We ran DFT-r2SCAN on an yttrium atom occupying a carbon lattice site in 4H-SiC (site 2a, first coordination shell 4 × Si, average site–Si distance 1.89 Å) and found that its QTAIM charge of the Y atom with the defect in the +5 charge state is 1.80 e, its QTAIM charge of the Y atom with the defect in the +4 charge state is 1.69 e, its QTAIM charge of the Y atom with the defect in the +3 charge state is 1.37 e, its QTAIM charge of the Y atom with the defect in the +2 charge state is 1.29 e, its QTAIM charge of the Y atom with the defect in the +1 charge state is 1.22 e and its QTAIM charge of the Y atom with the defect in the -1 charge state is 1.41 e.
We ran DFT-r2SCAN on an yttrium atom occupying a gallium lattice site in β-Ga2O3 (Wyckoff position 4i, 6-fold coordinated by O, average bond length 2.00 Å) and found that its QTAIM charge of the Y atom with the defect in the 0 charge state is 2.24 e.
When Y on In's site in zinc-blende InSb [F-43m] is calculated with r²SCAN+rVV10, the QTAIM charge of the Y atom with the defect in the 0 charge state is 1.73 e.
We ran r²SCAN+rVV10 on a top Y atom (originally bonded to 3 O and 3 F) carrying 2 Cl (the surface has 2 F fewer) on surface-fluorinated bixbyite Y2O3(111) (F coverage: 3.1 atoms/nm²) (simulation cell with a 1.94 nm² cross-section parallel to the surface) (remark: a state may be metastable) and found that its Bader atomic charge of Y is 2.19 e, its Q_Bader(ligands, total) is -1.58 e, its distance the Y atom is displaced outwards is 0.00 Å, its shortest Y–surface bond length is 2.16 Å and its number of bonds anchoring the yttrium atom to the surface that remain is 4.